Formula  Space group  Functional  Remark  top zone-centre optical mode [1/cm]
Te<sub>3</sub>SeO<sub>8</sub>  P-1  r2SCAN+rVV10  without LO-TO splitting  798
Sn<sub>3</sub>Se<sub>4</sub>  C2/m  r2SCAN+rVV10  has imaginary modes; without LO-TO splitting  192
La<sub>2</sub>CuInS<sub>5</sub>  Cmc2<sub>1</sub>  r2SCAN  without LO-TO splitting  319
MgHfO<sub>3</sub>  Pnma  r2SCAN  has imaginary modes; without LO-TO splitting  769